First-principles data

compound	space group	functional	result
trigonal AcCs₃Np₂O₉	P3̄m1	r2SCAN shifted to the HSE06 gap	RI (long-wavelength limit) 2.11; high-frequency dielectric constant 4.44; refractive index n (λ = 589 nm) 2.18; long-wavelength birefringence 0.001; Δn(589 nm) 0.002; Abbe's number 19
rhombohedral Br₃RbSr	R3̄	r2SCAN+rVV10	4p orbital population per Rb atom (occupied states) 6.0; occupied Rb 4p band center relative to the valence band maximum -8.68 eV; 4p orbital population per Br atom (occupied states) 5.8; occupied Br 4p band center relative to the valence band maximum -0.62 eV